Calculated properties

1. hydrogen-terminated germanium (111) with one Ge-H bond per top-layer atom, etch step (*Ge)SiCl3 + HCl(g) → *GeH + SiCl4(g) (HCl breaking the last Si-Ge back bond), 1.25 nm² surface cell: r²SCAN+rVV10 (remark: its k-points omit Γ, so the gap may be too wide) E_HOMO − E_vac of the slab before reaction -4.97 eV, lowest unoccupied orbital energy of the initial slab on the absolute vacuum scale -3.48 eV, E_HOMO of the reacted slab (E_vac = 0, any gas product removed) -4.69 eV
2. α-cristobalite SiO2(101) with a single-silanol density of 4.9 nm⁻², reaction In-O-H* + AlMe3 → In-O-AlMe2* + CH4 (next cycle's ligand exchange; following O-H* + InMe3 → O-InMe2* + CH4 and then O-InMe2* + H2O → O-InMe(OH)* + CH4 and then O-InMe(OH)* + H2O → O-In(OH)2* + CH4; the grafted In is bonded to one O and one OH of the surface), 1.63 nm² supercell: r²SCAN+rVV10 (remark: the starting surface has a lower form) E_HOMO − E_vac of the slab before the reaction step -7.62 eV, position of the initial slab's lowest empty electronic state relative to E_vac -2.60 eV, post-reaction HOMO level of the slab relative to E_vac (any gaseous by-product removed) -6.08 eV, E_LUMO of the reacted slab vs. vacuum (any gas-phase product removed) -2.69 eV